r²SCAN with HSE06's shift run on melt-quenched amorphous germanium-arsenic-antimony-selenium (21 at.% Ge, 28 at.% As, 21 at.% Sb and 30 at.% Se) (remark: a learned potential made the glass; this method failed a lab check: Tauc gap, between like materials) finished: computed optical band gap Eg from the Tauc plot = 0.651 eV
r2SCAN run on melt-quenched amorphous Al29.6B10.6Zr2.1O44.5N13.3 (remark: a learned potential made the glass) finished: DC dielectric constant = 8.41